First-principles data

MgCd$_4$Te$_5$ (I$\bar{4}$m2) by GW (G0W0 from r2SCAN) -> calculated minimum direct energy gap 2.13 eV, quasiparticle weight at the valence band maximum 0.78, QP weight at the CBM 0.80, bandgap calculated with spin–orbit coupling (SOC) 1.87 eV, calculated lowest direct bandgap including spin-orbit interaction 1.87 eV
Ba$_2$MgFe$_2$B$_2$P$_4$O$_{18}$ (P1) by r2SCAN+U -> formation enthalpy -2.7 eV/atom
Sc$_2$CoIr (P4/mmm) by r2SCAN -> bandgap calculated with spin–orbit coupling (SOC) 0.00 eV
C$_{18}$H$_{30}$Ag$_6$N$_4$O$_{18}$S$_2$ (P$\bar{1}$) by r2SCAN+rVV10 -> number of 4d electrons per silver atom in filled states 9.8, normalized first moment of the occupied Ag 4d projected density of states about the VBM -2.48 eV, number of 2p electrons per carbon atom in filled states 2.5, normalized first moment of the occupied C 2p projected density of states about the VBM -5.87 eV, number of 2p electrons per oxygen atom in filled states 4.8, normalized first moment of the occupied O 2p projected density of states about the VBM -4.55 eV